Computed values

r²SCAN+rVV10 predicts that TiC<sub>5</sub>H<sub>5</sub>Cl<sub>3</sub> (space group #11) has an electron density of states mass of 15 m_e, an effective density of conduction states at 300 K of 1.4e+21 per cm³, a distance to the next conduction band of 0.00 eV, a hole mass of 4.6 m_e, a hole density of states mass of 8.3 m_e and an effective density of valence states at 300 K of 6e+20 per cm³.

r2SCAN meta-GGA gives Zr<sub>4</sub>VNi<sub>4</sub>P<sub>4</sub> (space group #87) a colour CIELAB (L*) of 72, a colour CIELAB (a*) of 2, a colour CIELAB (b*) of -1 and a colour CIELAB (C*) of 2.